Calculated properties

O-substituted 2H-MoSe2 (P63/mmc, 6.25% of the Se sublattice, 2.0×10²¹ dopants/cm³), bulk layered structure, periodically repeated neutral impurities, r2SCAN+rVV10 lattice of the pure host, spin-orbit coupling not included | HSE06 on r2SCAN+rVV10 geometries (remark: not checked against measurements) | K→H conduction valley energy at fraction 0.25 relative to the conduction band edge (undoped host): 0.172 eV | doped-minus-undoped energy of the conduction valley at 0.25 of the way from K to H relative to the conduction band edge: -0.285 eV | undoped-host depth of the valence-band extremum at K below the valence-band edge: 0.274 eV | doping-induced change in the K valence valley depth beneath the valence band top: 0.194 eV